Compound & System & Method & Remark & Result \\
\hline
α-cristobalite SiO2(101) with 4.9 single silanols per nm² & C atom (in C6H19HfN4; bonded to 3 H and N; one of 2 alike) of the adsorbed product of the step O-Hf(NEtMe)3* + N2H4 → O-Hf(NEtMe)2(NHNH2)* + HNEtMe (earlier: Hf(NEtMe)4 binds at O-H and loses NEtMe as HNEtMe), coverage 0.61 per nm² & HSE06 ΔSCF on r2SCAN+rVV10 geometries & not checked against measurements; the product may have lower forms & core-level C 1s binding-energy shift (relative to C bonded to 3 H and N in gaseous Hf(NEtMe)4) 0.14 eV \\
bare Ru(0001) & C atom (in C2H3O; bonded to 3 H and C) of reacted MeCHO (split into C2H3O (on Ru) and H (on Ru)), coverage 0.99 per nm² & RPBE ΔSCF on r2SCAN+rVV10 geometries & not checked against measurements; other products may be lower & core-level C 1s binding-energy shift (relative to C bonded to 3 H and C in gaseous MeCHO, after adding the adsorbate-free surface's work function) -2.10 eV \\
clean monoclinic HfO$_{2}$(-111) surface & C atom (bonded to 3 H and N; one of 4 alike) of intact adsorbed Hf(NEtMe)4, coverage 0.76 per nm² & PBEsol ΔSCF on r2SCAN+rVV10 geometries & not checked against measurements & core-level C 1s binding-energy shift (relative to C bonded to 3 H and N in gaseous Hf(NEtMe)4) -0.68 eV \\